Simulation summary

BaCo2Ge2 in I4/mmm / PBEsol (remark: without LO-TO splitting) / ω_max(Γ): 305 cm-1
AlSiS3 in P-31m, on the lattice of InSiS3 / r2SCAN+D3(BJ) (remark: without LO-TO splitting) / ω_max(Γ): 617 cm-1
TiPtAg in P4/nmm / r2SCAN (remark: without LO-TO splitting) / ω_max(Γ): 258 cm-1
As₂Mg in I4₁22, No. 98, +1.8% [110]/[001] shear strain / r2SCAN (remark: without LO-TO splitting) / ω_max(Γ): 290 cm-1
Ca₃O₇Sc₂ in I4/mmm, No. 139 / MACE-MPA-0 (machine-learned potential) (remark: without LO-TO splitting) / ω_max(Γ): 621 cm-1
beta-beryllium oxide, uniaxial strain ∥ [110]: +1% / LDA (remark: without LO-TO splitting) / ω_max(Γ): 987 cm-1; vs experimental value: unstrained BeO (bromellite, P63mc): highest zone-centre phonon = 1097 cm⁻¹ (Raman)
Sc2Zr2O7 in Fd-3m / MACE-MPA-0 (machine-learned potential) (remark: without LO-TO splitting) / ω_max(Γ): 768 cm-1
HfPtPdZn in I-4m2 / PBEsol (remark: without LO-TO splitting) / ω_max(Γ): 188 cm-1
Y₂Ge₂O₇ (yttrium pyrogermanate) in C2/m, No. 12, ε_biax = +1% in the (001) plane / PBEsol+SOC (remark: without LO-TO splitting) / ω_max(Γ): 923 cm-1
Cl₆Rb₃Y in R3̄, No. 148 / HSE06 (remark: without LO-TO splitting) / ω_max(Γ): 261 cm-1
ZrHfCN in I-4m2 / MACE-MPA-0 (machine-learned potential) (remark: without LO-TO splitting) / ω_max(Γ): 594 cm-1
Au₂LaP₂Sr in P3̄m1, No. 164, uniaxial strain ∥ [112̄0]: -2.4% / PBEsol (remark: without LO-TO splitting) / ω_max(Γ): 275 cm-1
AuPdTi in I4mm, No. 107, ε_biax = -1.5% in the (110) plane / HSE06 (remark: without LO-TO splitting) / ω_max(Γ): 230 cm-1
CaIn₄O₈Sr in F4̄3m, No. 216 / PBEsol (remark: without LO-TO splitting) / ω_max(Γ): 596 cm-1
CuPF₆ (copper(I) hexafluorophosphate) in Fm3̄m, No. 225 / PBEsol (remark: without LO-TO splitting) / ω_max(Γ): 751 cm-1
Cl₆CsInNa₂ in R3, No. 146 / HISS (remark: without LO-TO splitting) / ω_max(Γ): 279 cm-1
MoNbW₄ in C2/m, No. 12 / HSE06 (remark: without LO-TO splitting) / ω_max(Γ): 279 cm-1
As₃B₂Ga₄Sb₃ in P3m1, No. 156 / N12 (remark: without LO-TO splitting) / ω_max(Γ): 631 cm-1
SSe₂Sn₂Te in Cm, No. 8 / LDA (remark: without LO-TO splitting) / ω_max(Γ): 337 cm-1
Mo₉NbW₂ in Immm, No. 71, ε_biax = +0.75% in the (010) plane / PBEsol (remark: without LO-TO splitting) / ω_max(Γ): 271 cm-1
AlCaPd₃Zn in P2/m, No. 10 / r2SCAN (remark: without LO-TO splitting) / ω_max(Γ): 324 cm-1
Al₄FeNi₃ in P4/mmm, No. 123, ε_biax = +2.4% in the (100) plane / EAM (force field) (remark: without LO-TO splitting) / ω_max(Γ): 272 cm-1
Zr3SSeTe4 in P3m1, +2% biaxial strain in the (0001) plane, other dimensions held / r2SCAN+rVV10 (remark: without LO-TO splitting) / ω_max(Γ): 271 cm-1
TiSn2Se6 in C2/m / rVV10 (remark: without LO-TO splitting) / ω_max(Γ): 243 cm-1